Relaxed structures from a DFT study of SiH2Cl2 adsorbed on Co/Si-terminated CoSi(100) precovered with 4.3 PF3 per nm²

They can include metastable forms and reference structures, such as a clean host or a free molecule. Learned potentials proposed many of the starting structures, and made any amorphous part.

A slab (Co48F15P5Si48), relaxed in rev-vdW-DF2 with the first 48 atoms held:
116
Lattice="12.4992 0 0 -3.1248 9.3744 0 0 0 27.5" pbc="T T F"
Co 0 2.219 6
Co 6.25 2.219 6
Co 3.125 5.344 6
Co 9.374 5.344 6
Co 0 8.469 6
Co 6.25 8.469 6
Si 0.983 0 6.055
Si 7.232 0 6.055
Si 4.107 3.125 6.055
Si 10.357 3.125 6.055
Si 0.983 6.25 6.055
Si 7.232 6.25 6.055
Si 4.687 0.58 6.874
Si 10.937 0.58 6.874
Co 2.468 1.562 6.929
Co 8.718 1.562 6.929
Si 1.562 3.704 6.874
Si 7.812 3.704 6.874
Co -0.657 4.687 6.929
Co 5.593 4.687 6.929
Si -1.562 6.829 6.874
Si 4.687 6.829 6.874
Co 2.468 7.812 6.929
Co 8.718 7.812 6.929
Co 4.687 2.468 8.21
Co 10.937 2.468 8.21
Co 1.562 5.593 8.21
Co 7.812 5.593 8.21
Co -1.562 8.718 8.21
Co 4.687 8.718 8.21
Si 0.58 1.562 8.264
Si 6.829 1.562 8.264
Si 3.704 4.687 8.264
Si 9.954 4.687 8.264
Si 0.58 7.812 8.264
Si 6.829 7.812 8.264
Co 5.344 0 9.138
Co 11.594 0 9.138
Si 3.125 0.983 9.084
Si 9.374 0.983 9.084
Co 2.219 3.125 9.138
Co 8.469 3.125 9.138
Si 0 4.107 9.084
Si 6.25 4.107 9.084
Co -0.906 6.25 9.138
Co 5.344 6.25 9.138
Si 3.125 7.232 9.084
Si 9.374 7.232 9.084
Co 0.014 2.219 10.421
Co 6.266 2.224 10.422
Co 3.14 5.346 10.418
Co 9.386 5.335 10.415
Co 0.011 8.475 10.425
Co 6.268 8.474 10.425
Si 0.984 0 10.493
Si 7.241 0.008 10.492
Si 4.112 3.135 10.49
Si 10.361 3.126 10.496
Si 0.988 6.255 10.49
Si 7.233 6.252 10.486
Si 4.708 0.573 11.29
Si 10.949 0.556 11.305
Co 2.463 1.562 11.344
Si 1.583 3.689 11.297
Si 7.83 3.696 11.295
Co -0.66 4.695 11.335
Co 5.585 4.691 11.345
Si -1.555 6.819 11.302
Si 4.702 6.813 11.301
Co 2.457 7.817 11.339
Co 8.733 7.778 11.3
Co 8.718 1.564 11.359
Co 4.727 2.45 12.596
Co 10.987 2.462 12.607
Co 1.613 5.561 12.598
Co 7.853 5.582 12.592
Co -1.523 8.701 12.611
Co 4.724 8.687 12.592
Si 0.598 1.503 12.877
Si 6.856 1.5 12.866
Si 3.721 4.614 12.906
Si 9.97 4.648 12.867
Si 0.602 7.746 12.865
Si 6.846 7.759 12.877
Si 3.215 0.874 13.414
Si 0.069 4.024 13.417
Si 6.333 4.014 13.423
Si 3.194 7.145 13.426
Si 9.441 7.167 13.442
Co 8.449 9.291 13.42
Si 9.468 0.895 13.473
Co 8.482 3.03 13.549
Co 2.223 2.976 13.568
Co -0.876 6.134 13.554
Co 5.35 6.12 13.564
Co 2.242 9.265 13.554
P 5.638 0.218 15.578
P 2.169 2.922 15.634
P 8.787 3.302 15.579
P 5.449 6.233 15.629
P -0.571 6.398 15.585
F 5.358 1.675 16.127
F 8.68 4.78 16.135
F 0.904 6.24 16.134
F 7.085 0.032 16.184
F 10.193 2.932 16.198
F -0.896 7.813 16.209
F 6.422 7.277 16.307
F 2.437 1.567 16.411
F 0.819 3.288 16.382
F 4.145 6.594 16.449
F 3.133 3.842 16.478
F 5.867 4.972 16.487
F 7.896 2.617 16.681
F -1.28 5.527 16.686
F 1.722 8.809 16.689
